First-principles data

monoclinic FeAs4 [C2/m, #12]; DFT-r2SCAN; stiffness matrix element C46 -7.1 GPa
tetragonal Ba5Ge2As [I4/mcm, #140]; DFT-r2SCAN; stiffness matrix element C11 59.3 GPa; stiffness matrix element C12 15.8 GPa; stiffness matrix element C13 18.3 GPa; stiffness matrix element C33 37.2 GPa; stiffness matrix element C44 15.5 GPa; stiffness matrix element C66 19.8 GPa
hexagonal TiZn3 [P63/mmc, #194]; DFT-r2SCAN; stiffness matrix element C11 176 GPa; stiffness matrix element C12 99.7 GPa; stiffness matrix element C13 63.1 GPa; stiffness matrix element C33 235 GPa; stiffness matrix element C44 50.1 GPa
cubic BaSr3Au [Pm-3m, #221]; DFT-r2SCAN; stiffness matrix element C11 34.7 GPa; stiffness matrix element C12 10.5 GPa; stiffness matrix element C44 9.0 GPa
Tl3Ba2US6 [C2/m]; r2SCAN+rVV10; stiffness matrix element C46 9.0 GPa
orthorhombic Tb2Ni3B6 [Cmmm, #65]; DFT-r2SCAN; stiffness matrix element C44 153 GPa; stiffness matrix element C55 169 GPa; stiffness matrix element C66 147 GPa
orthorhombic Ba4Au3Al [Pmm2, #25]; DFT-r2SCAN; stiffness matrix element C11 40.4 GPa; stiffness matrix element C12 24.8 GPa; stiffness matrix element C13 22.6 GPa; stiffness matrix element C22 54.1 GPa; stiffness matrix element C23 18.1 GPa; stiffness matrix element C33 33.0 GPa
TiNbMnFe [F-43m]; DFT-r2SCAN; stiffness matrix element C11 432 GPa; stiffness matrix element C12 111 GPa; stiffness matrix element C44 81.6 GPa